Calculated properties

Task: estimate the r2SCAN+U result for Mg8Ni3Mn2O13 (space group P-1).
Answer: largest atomic moment 4.18 μB, magnetisation 0.00 T and lead of parallel spins over the best other order -40 meV per magnetic atom

Task: estimate the r²SCAN result for MnSi6C5N2 (space group #36).
Answer: largest atomic moment 3.78 μB, magnetisation 0.00 T and lead of parallel spins over the best other order -337 meV per magnetic atom

Task: estimate the r²SCAN result for actinium oxide (space group #12).
Answer: energy of formation -3.6 eV per atom

Task: estimate the Boltzmann equation in r2SCAN+rVV10 result for InGa2N3 (space group #33).
Answer: share of the lattice thermal conductivity that is tunnelling between modes at 300 K by the Boltzmann equation in r2SCAN 0.28 %, ratio of the best direction's lattice thermal conductivity to the worst's at 300 K by the Boltzmann equation in r2SCAN 1.22, lattice thermal conductivity in its worst direction at 300 K by the Boltzmann equation in r2SCAN 55.83 W/(m K), mean width of the phonons, as a share of their frequency, at 300 K by the Boltzmann equation in r2SCAN 0.23 % and mean lattice thermal conductivity in r2SCAN with dispersion forces at 300 K 60.4 W/(m K)

Q: What does Boltzmann equation in r2SCAN give for CuHg2GaS4 (space group #121) (temperature: 300)?
A: The mean lattice thermal conductivity in r2SCAN at 300 K is 1.09 W/(m K), the lattice thermal conductivity in its worst direction at 300 K by the Boltzmann equation in r2SCAN is 0.66 W/(m K), the ratio of the best direction's lattice thermal conductivity to the worst's at 300 K by the Boltzmann equation in r2SCAN is 1.98, the mean width of the phonons, as a share of their frequency, at 300 K by the Boltzmann equation in r2SCAN is 5.10 % and the share of the lattice thermal conductivity that is tunnelling between modes at 300 K by the Boltzmann equation in r2SCAN is 13.00 %.

Task: estimate the r2SCAN+U result for Ni2Cr2Ge2O9 (space group #165).
Answer: bulk modulus 216 GPa

Q: What does G0W0 from r2SCAN (with r2SCAN's spin-orbit coupling added) give for ZnAlON (space group #160)?
A: The calculated least direct gap by G0W0 with spin-orbit coupling is 4.34 eV and the calculated excess of the least direct gap over the band gap by G0W0 with spin-orbit coupling is 0.00 eV.

Q: What does r2SCAN+U give for Ba4Cu2Sc2O9 (space group Fmmm) (remark: without scattering by spins)?
A: The lattice thermal conductivity along a at 300 K by the Boltzmann equation in r2SCAN+U is 3.42 W/(m K), the lattice thermal conductivity along b at 300 K by the Boltzmann equation in r2SCAN+U is 3.45 W/(m K), the lattice thermal conductivity along c at 300 K by the Boltzmann equation in r2SCAN+U is 2.84 W/(m K), the lattice thermal conductivity in its best direction at 300 K by the Boltzmann equation in r2SCAN+U is 3.45 W/(m K) and the mean lattice thermal conductivity with one isotope of each element at 300 K by the Boltzmann equation in r2SCAN+U is 3.24 W/(m K).

Task: estimate the r²SCAN result for Fe2Ga2AlN5 (space group I-4m2).
Answer: bulk modulus 189 GPa

Q: What does r²SCAN give for Mn5Co6Ge (space group Immm)?
A: The net moment is 1.8 μB per atom.

Task: estimate the r²SCAN result for the (001) surface of KBiP2S6 (space group P21).
Answer: surface energy 0.2 J/m²

Q: What does r2SCAN+rVV10 give for MgB2Se4 (space group #82)?
A: The shear modulus is 31 GPa and the Young's modulus is 81 GPa.